Formula & Symmetry & Functional & CIELAB lightness & CIE 1976 a* coordinate & CIELAB b* (+ yellow, − blue) & Chroma in the CIE L*a*b* colour space \\
\hline
Sr$_{2}$Au$_{4}$Ga$_{3}$Ge & P$\bar{4}$m2 & r2SCAN & 86 & -1 & 4 & 4 \\
CaEuPb$_{2}$ & P4/mmm & r2SCAN & 78 & 5 & 10 & 11 \\
Sc$_{2}$Nb$_{2}$C$_{3}$ & C2/m & r2SCAN & 68 & 2 & -2 & 3 \\
Mn3Rh4Ge & I4/mmm & r2SCAN & 76 & 0.00 & 4 & 4 \\
SrMg$_{8}$Zn$_{4}$ & I4/mmm & r2SCAN & 91 & 0.00 & 1 & 1 \\
MgRuSn & Fdd2 & r2SCAN & 75 & 1 & -1 & 1 \\
CuTi$_{4}$N$_{2}$S & P$\bar{6}$m2 & r2SCAN & 78 & -1 & 2 & 2 \\
Cs$_{2}$Hg$_{2}$SnCl$_{4}$ & I4/mmm & r2SCAN+rVV10 & 65 & 12 & 25 & 27 \\